{"compound": "Cu", "space_group": "No. 225", "system": "interstitial boron atom paired with a substitutional sulfur atom on the copper site, supercell of 108 sites, d_pair = 3.45 Å, no host neighbors in common, CN(B–Cu) = 6", "method": "PBEsol on rescaled r2SCAN geometries", "remark": "not checked against measurements; the lone B has another site of nearly the same energy", "binding energy (positive if they attract) [eV]": -0.003}
{"compound": "gas-phase reaction RuH2(PF3)4 → RuH(PF3)4 + H", "method": "PBE0-D3(BJ)", "remark": "not checked against measurements", "reaction enthalpy at 298 K [kJ/mol]": 302.9, "reaction entropy at 298 K and 1 bar [J/(mol K)]": 116}
{"compound": "Ru(0001) (clean surface)", "system": "reaction MeSH → CH3S* + H* (MeSH = methanethiol), A = 1.01 nm² per cell", "method": "RPBE//r2SCAN+rVV10", "remark": "r2SCAN+rVV10 missed its lab check on barriers", "activation barrier (from the adsorbed state) [eV]": 0.19, "transition-state energy (relative to the separated reactants) [eV]": -0.52}
{"compound": "amorphous InGaZnO4", "system": "O atom (neighbours Ga at 1.87 Å (which has 4 O), Zn at 1.90 Å (3 O), Zn at 1.99 Å (4 O), In at 2.36 Å (5 O); 2.94 Å from the defect) at an O vacancy (charge +2; the missing O was bonded to 1 Ga and 2 Zn; nearest metals Zn at 2.6 Å, Zn at 2.8 Å, Zn at 2.9 Å, Ga at 2.9 Å and Ga at 3.5 Å), 1 eV broadening, energy scale calibrated to ZnO's measured peak", "method": "r2SCAN with a full core hole", "remark": "not checked against measurements; a learned potential made the glass", "peak cross-section of the O K-edge absorption (1st of 3 peaks) [Mb]": 1.21, "peak cross-section of the O K-edge absorption (2nd of 3 peaks) [Mb]": 0.76, "peak cross-section of the O K-edge absorption (3rd of 3 peaks) [Mb]": 0.66}
{"compound": "adlayer of CH3C on the Si-terminated (110) surface of Mo5Si3", "system": "in-plane cell area 1.01 nm²", "method": "r2SCAN+rVV10//rev-vdW-DF2", "remark": "not checked against measurements", "mean formation energy per adsorbate (9.9 per nm², against CH4(g) and H2(g)) [eV]": 2.35}
{"compound": "SiH4* dissociation to SiH3* + H* on F/Mo(110) with 7.1 F atoms/nm²", "system": "in-plane cell area 1.12 nm²", "method": "rev-vdW-DF2", "remark": "not checked against measurements; the layer rearranges into a higher form than its reference, and a lower one may exist; an adsorbed state may be short-lived; it may split as it lands", "reaction energy (each species adsorbed separately) [eV]": -0.23}
{"compound": "monoclinic HfO2", "space_group": "No. 14", "system": "S_O, charge -1, spin 1/2, on the O site with 3 Hf at a mean 2.08 Å, about C1 symmetry, nucleus: Hf with 6 O at 2.14 to 2.26 Å and 1 S at 2.39 Å, with the most spin", "method": "DFT-HSE06", "remark": "hardly checked against measurements for such a metal; the orbital term is left out, and may be large; the isotropic part lacks core polarization", "principal ¹⁷⁷Hf hyperfine value (smallest in size) [MHz]": -13.9, "principal ¹⁷⁷Hf hyperfine value (middle in size) [MHz]": -26.7, "principal ¹⁷⁷Hf hyperfine value (largest in size) [MHz]": -39.0}
{"compound": "single O atom inserted into amorphous Ru70Ta30", "system": "in one cell, at the highest saddle of the easiest endless path, with nearby atoms Ta 2.00, Ru 2.03, Ru 2.07, Ta 2.55 Å away, without zero-point energy", "method": "RPBE on rescaled r2SCAN geometries", "remark": "not checked against measurements; for H in metallic glasses such barriers are mostly above the measured ones; a learned potential made the glass", "activation energy of permeation (per atom, from triplet O2 gas) [eV]": -0.49, "activation energy of diffusion [eV]": 1.82}
{"compound": "freestanding ZrO2 membrane with (101) faces and 8 cation layers, derived from the polar oIII polymorph (Pca2_1)", "system": "polar axis [001], substitutions of 2 Cl for one O, 1 per side per 37 Å², surfaces named by the polarization before relaxation", "method": "LDA on r2SCAN+rVV10 geometries", "remark": "not checked against measurements; the film left that phase as it relaxed, and what it became depends on the search", "excess energy per surface area (mean of both faces, relative to the crystal and free HCl and H2O at 0 K) [J/m²]": 0.598, "energy relative to the bulk monoclinic (P21/c) phase and free HCl and H2O at 0 K [meV per cation]": 213.2, "energy change from the bare film (per O replaced by 2 Cl, taking up HCl and giving off H2O, negative if favorable) [eV]": -3.297, "vacuum level at the polarization's positive face minus that at its negative face [eV]": 0.01}
{"compound": "the gas-phase reaction HN(CH3)2 + Si(NH2)4 → NH3 + Si(NH2)3(N(CH3)2)", "system": "second reactant: a molecular model of an amino group; surface modeled: silicon nitride", "method": "ωB97M-V//ωB97X-D3(BJ)", "remark": "not checked against measurements; part of the path wasn't followed, so the barrier may be higher", "activation enthalpy at 298 K (from separated reactants, singlet path) [kJ/mol]": 101.4}
{"compound": "Ag", "space_group": "No. 225", "system": "freestanding 4.98-nm-thick (111)-oriented thin film, 21-layer slab at 300 K, current in the [1-21] direction", "method": "PBEsol on rescaled r2SCAN geometries", "remark": "not checked against measurements", "ballistic conductance per width (Fermi level shifted by -0.2 eV) [G₀/nm]": 52.8, "ballistic conductance per width (Fermi level shifted by -0.1 eV) [G₀/nm]": 53.3, "ballistic conductance per width (Fermi level shifted by +0.1 eV) [G₀/nm]": 54.1, "ballistic conductance per width (Fermi level shifted by +0.2 eV) [G₀/nm]": 54.4}
{"compound": "Cu monomer on W(110) with a quarter of the first-layer atoms replaced by Au", "method": "RPBE", "remark": "not checked against measurements; the added element's arrangement is assumed", "hopping diffusion barrier in the easiest direction [eV]": 0.582, "barrier for exchange with a surface atom [eV]": 0.399}
{"compound": "α-Al2O3", "space_group": "No. 167", "system": "C_Al-V_Al associate, charge -1, spin 1/2, about C1 symmetry, nucleus: Al with 6 O at 1.83 to 1.98 Å, 1.93 Å from the atom with the most spin", "method": "DFT-HSE06", "quadrupole coupling eQVzz/h of ²⁷Al [MHz]": 7.28, "field-gradient asymmetry η": 0.45, "net spin on the atom (in its Voronoi cell) [electrons]": -0.005, "net s spin on the atom (in its PAW sphere) [electrons]": -0.002, "net p spin on the atom (in its PAW sphere) [electrons]": -0.003, "net d spin on the atom (in its PAW sphere) [electrons]": -0.001}
{"compound": "gaseous nBuOH", "system": "name: 1-butanol", "method": "ωB97M-V//ωB97X-D3(BJ)", "vertical ionization energy [eV]": 10.39}
{"compound": "bare Cu2O(111)", "system": "ordered monolayer of the amine C6H7N (R-NH2 → RNH2*, R = phenyl), 4.84 molecules per nm², 3 per cell", "method": "rev-vdW-DF2", "remark": "this kind of calculation missed its lab check; such changes were mostly too negative; a non-stoichiometric surface may be more stable; not every molecule is bonded to the surface; includes a rearrangement of the surface", "change in work function on coating (the step in the vacuum level, with no band bending) [eV]": -1.66}
{"compound": "sinoite (Si2N2O)", "system": "H_i, charge 0, spin 1/2, about Cs symmetry, nucleus: Si with 1 O at 1.62 Å and 3 N at 1.72 to 1.73 Å, 3.32 Å from the atom with the most spin, mean of 2 alike", "method": "DFT-HSE06", "remark": "this charge is never the stable one; the isotropic part lacks core polarization", "isotropic ²⁹Si hyperfine coupling a [MHz]": 0.82, "axial ²⁹Si hyperfine coupling b (A∥ = a + 2b) [MHz]": -0.38}
{"compound": "Si(110) covered with hydrogen except at the reacting site", "system": "band of the Si-H stretch of SiH bonded to three Si (2 modes per cell) at the reacting site before the step Si2H5* → SiH* + SiH4(g) (at two bonded surface atoms (Si-Si2H5 and Si-H)), in-plane cell area of 1.3 nm²", "method": "DFT-PBEsol", "remark": "not checked against measurements", "infrared intensity (per cell, field normal to the surface) [km/mol]": 12}
{"compound": "tetragonal BaTiO3", "space_group": "P4mm", "system": "Ge on Ti's site", "method": "DFT-r2SCAN", "remark": "the perfect host is probably unstable at 0 K", "distance from the Ge atom to its nearest neighbour, O (charge +1) [Å]": 1.85, "displacement of the Ge atom from the lattice site (charge +1) [Å]": 0.14, "distance from the Ge atom to its nearest neighbour, O (charge 0) [Å]": 1.88, "displacement of the Ge atom from the lattice site (charge 0) [Å]": 0.04}
{"compound": "reaction SiClI2* → SiClI* + I* on Si-terminated ZrSi2(021) (axes c < a < b)", "method": "harmonic transition-state theory on RPBE//rev-vdW-DF2", "log10 of the forward rate constant in s⁻¹ (200 °C)": 10.2, "log10 of the forward rate constant in s⁻¹ (300 °C)": 10.6, "log10 of the forward rate constant in s⁻¹ (400 °C)": 11.0, "log10 of the backward rate constant in s⁻¹ (300 °C, per site at unit coverages)": 1.7}
{"compound": "HfZrO4", "space_group": "No. 7", "system": "Cu_Hf, spin magnetic moments of 3 and 2 μB in charge states 0 and -1, respectively", "method": "DFT-r2SCAN", "remark": "the same atoms are lower as another defect; the spin is unsure; such values missed their lab check", "effective phonon energy (charge 0, along the 0/-1 configuration coordinate) [meV]": 26, "relaxation energy (charge -1, from the geometry of charge 0) [eV]": 1.01, "Huang Rhys factor (charge -1, from the geometry of charge 0)": 27, "effective phonon energy (charge -1, along the 0/-1 configuration coordinate) [meV]": 31, "emission width at 0 K (electron capture at charge 0) [eV]": 0.49}
{"compound": "V_O with 2 added H near the a-Al2O3/a-InGa3Zn2O8 interface", "system": "a-InGa3Zn2O8 side of interface 2, d = 0.8 Å", "method": "DFT-r2SCAN", "remark": "one site in one model; the passivant doesn't stay bonded at the defect; this method missed its lab check", "O-H bond length (charge state +4) [Å]": 0.986, "harmonic O-H stretch wavenumber (charge state +4) [cm-1]": 3324, "anharmonic O-H stretch wavenumber (charge state +4) [cm-1]": 3019, "harmonic O-D stretch wavenumber (charge state +4) [cm-1]": 2420, "anharmonic O-D stretch wavenumber (charge state +4) [cm-1]": 2261}
{"compound": "amorphous SiO2 with 4.1 OH per nm²", "system": "reaction RuCpEt(CO)2 → Ru(C5H5)Et(CO)* + CO (RuCpEt(CO)2 = dicarbonyl(cyclopentadienyl)(ethyl)ruthenium) at a full inhibitor layer of (dimethylamino)trimethylsilane (bound by SiMe3(NMe2) + H* → SiC3H9* + C2H7N; 2.8 per nm²), 1.45 nm² cell", "method": "optB88-vdW//r2SCAN+rVV10", "remark": "not checked against measurements; from a constrained structure, not a true saddle; one patch of a glass that a learned potential made; the slab has a lower form", "transition-state energy (relative to the separated reactants) [eV]": 3.90, "activation barrier (from the adsorbed state) [eV]": 4.73, "shift of the transition-state energy by the inhibitor (inhibited less uninhibited surface, each at its best site) [eV]": 2.87}
{"compound": "As in place of one W atom 3.1 Å below the Si-terminated tetragonal WSi2(112) surface", "system": "As relaxes off the site", "method": "RPBE on rescaled rev-vdW-DF2 geometries", "remark": "the same calculation in rev-vdW-DF2 missed its lab check on pure metals; metastable, as a structure with a displaced host atom lies lower", "substitution energy (As taken from gaseous AsH3 minus 3/2 H2, W returned to solid W) [eV]": 3.20, "segregation energy (from the like site 5.1 Å deep, negative if this site is favored) [eV]": -0.69}
{"compound": "gas-phase abstraction Ni(tmeda)Cl2 + H → Ni(CH3N(CH3)CH2CHN(CH3)CH3)Cl2 + H2", "system": "tmeda: tetramethylethylenediamine", "method": "ωB97M-V//ωB97X-D3(BJ)", "remark": "spin-contaminated", "Eckart tunneling factor at the highest transition state (100 °C)": 1.9, "Eckart tunneling factor at the highest transition state (200 °C)": 1.5, "Eckart tunneling factor at the highest transition state (300 °C)": 1.3, "Eckart tunneling factor at the highest transition state (400 °C)": 1.2}
{"compound": "non-crystalline Si3N4 with 4.3 surface NH2 and 4.3 surface NH per square nanometer", "system": "reaction C6H5S* + H2 → PhSH + H* at a full inhibitor layer of benzenethiol (bound by PhSH + NH2* → C6H5S* + NH3; 3.4 per nm²), A = 1.16 nm², P = 10 Pa", "method": "transition-state theory on rev-vdW-DF2//r2SCAN+rVV10", "remark": "r2SCAN+rVV10 missed its lab check on layers' densities and losses; its edge-sharing tetrahedra may be unusually reactive; one patch of a glass that a learned potential made; the loss may only thin the layer; the slab has a lower form", "log10 of the net rate per site in s⁻¹, ignoring competing reactions (150 °C)": -22.0, "log10 of the net rate per site in s⁻¹, ignoring competing reactions (250 °C)": -17.2, "log10 of the net rate per site in s⁻¹, ignoring competing reactions (350 °C)": -14.0, "log10 of the net rate per site in s⁻¹, ignoring competing reactions (450 °C)": -11.7}
{"compound": "LaMg2Pd", "space_group": "No. 63", "system": "structure optimized with r2SCAN, axes chosen so that b > c > a", "method": "LAK + Boltzmann transport with a constant mean free path", "remark": "the same calculation in r2SCAN missed its lab check; the mean Hall coefficient's sign depends on the scattering that is assumed; so anisotropic that a polycrystal's value can lie far from the mean", "ordinary weak-field Hall coefficient at 295 K (negative if electron-like) (field along a) [×10⁻¹⁰ m³/C]": 6.57, "ordinary weak-field Hall coefficient at 295 K (negative if electron-like) (field along b) [×10⁻¹⁰ m³/C]": -1.37, "ordinary weak-field Hall coefficient at 295 K (negative if electron-like) (field along c) [×10⁻¹⁰ m³/C]": -3.13, "ordinary weak-field Hall coefficient at 295 K (negative if electron-like) (averaged over directions) [×10⁻¹⁰ m³/C]": 0.690}
{"compound": "ScAl7N8", "space_group": "Cm", "system": "interstitial Ni, an ordered alloy, in the growth that favours it most, with chemical potentials relative to the elements of 0 eV for Ni", "method": "r2SCAN with HSE06 band edges", "remark": "a lower state may be missing; the defect may not keep this charge in a larger cell; an unsure finite-size correction; not checked against measurements", "formation energy with Fermi level at valence band top (charge +4) [eV]": -0.70}
{"compound": "AlN", "system": "Ni_i, defect charge q = 0, orientation-averaged", "method": "r2SCAN + T-matrix and Boltzmann transport", "remark": "this method missed its lab check", "lattice thermal conductivity at 300 K (1e17 defects/cm³) [W/(m K)]": 343, "lattice thermal conductivity at 300 K (1e18 defects/cm³) [W/(m K)]": 334, "lattice thermal conductivity at 300 K (1e19 defects/cm³) [W/(m K)]": 281, "lattice thermal conductivity at 300 K (1e20 defects/cm³) [W/(m K)]": 152, "lattice thermal conductivity at 300 K (1e21 defects/cm³) [W/(m K)]": 50.8}
{"compound": "gaseous Si(NH3)⁻", "system": "quartet, in loosely held pieces, anion of: amminesilicon", "method": "PBE0-D3(BJ)//ωB97X-D3(BJ)", "remark": "the doublet is spin-contaminated, so the true gap may differ much", "electronic energy of the doublet relative to the quartet [eV]": 0.41}
{"compound": "the gas-phase dissociation AlH2(NH3) → AlH(NH3) + H", "method": "ωB97M-V//ωB97X-D3(BJ)", "remark": "not checked against measurements", "bond dissociation energy at 0 K [eV]": 2.36}
{"compound": "bare Ir(111) slab", "system": "surface Ir atom (bonded to 9 Ir, and to O of the adsorbate; level with the adsorbate-free surface's top heavy atom) beside intact adsorbed N2O, surface coverage 0.98 nm⁻²", "method": "PBEsol ΔSCF on r2SCAN+rVV10 geometries", "remark": "at best metastable, as a reacted form is lower", "core-level Ir 4f7/2 binding energy (from the Fermi level, calibrated to one measured line) [eV]": 60.75, "core-level Ir 4f7/2 binding-energy shift (relative to the substrate's own line) [eV]": -0.06}
{"compound": "amorphous In-Ga-Zn-O (In:Ga:Zn = 2:1:1)", "system": "H atom (neighbours In at 1.95 Å (which has 4 O), In at 2.03 Å (6 O); nearest O at 2.60 and 2.66 Å) at an O vacancy holding one H (charge 0; as H on metal; the missing O was bonded to 3 In and 1 Zn; nearest metals In at 1.8 Å, Zn at 2.1 Å, In at 2.2 Å, In at 2.4 Å and Ga at 3.3 Å)", "method": "HSE06 on r2SCAN geometries", "remark": "not checked against measurements; a learned potential made the glass; it may ionize in a larger cell; this form is never the stable one in HSE06", "isotropic ¹H hyperfine coupling [MHz]": 217, "principal ¹H hyperfine value (smallest in size) [MHz]": 215, "principal ¹H hyperfine value (middle in size) [MHz]": 216, "principal ¹H hyperfine value (largest in size) [MHz]": 220}